Q: What does rVV10 give for ordered WSe1.25S0.25Te0.5 in P1?
A: The energy of formation is -0.37 eV per atom.

Q: What does DFT (PBEsol) give for CaSc2HfO6 in R-3 (remark: without LO-TO splitting)?
A: The top optical phonon is 633 cm⁻¹.

Q: What does HSE06 hybrid DFT give for VTiSi in P4/nmm (using the ZrTiSi cell parameters)?
A: The computed band gap is 0.00 eV.

Task: estimate the vdW-DF-cx result for Ag7Si in Fm-3m.
Answer: energy of formation 0.06 eV per atom

Q: What does HISS give for Ag2Au2SnSb in P4mm?
A: The volume is 20.4 Å³ per atom.

Task: estimate the SevenNet-0 (machine-learned potential) result for AgAuICl in Cm.
Answer: volume 36.7 Å³ per atom

Q: What does DFT (PBEsol) give for ordered Mg0.5Cd0.5SiSbAs in C2?
A: The energy of formation is -0.06 eV per atom.

Q: What does DFT (PBEsol) give for Sc4C2SbP in P-6m2?
A: The bulk modulus is 111 GPa.

Q: What does DFT (PBEsol) give for RbYTe2 in P-3m1?
A: The mean electron mass is 0.49 electron masses.

Task: estimate the r2SCAN+D3(BJ) result for Hf2TiS6 in P-3m1 (-1% biaxial strain in the (0001) plane).
Answer: lowest optical phonon at the zone centre (negative if imaginary) 20.88 cm⁻¹

Q: What does EAM (force field) give for Ag4Al in Immm?
A: The lowest optical phonon at the zone centre (negative if imaginary) is 52.48 cm⁻¹.

Q: What does OFR2 give for ordered InP0.5As0.5 in P3m1 (under biaxial strain of +1.2% in the (0001) plane)?
A: The energy relative to the unstrained cell is 2.386 meV/atom and the mean in-plane stress, positive in tension is 1.541 GPa.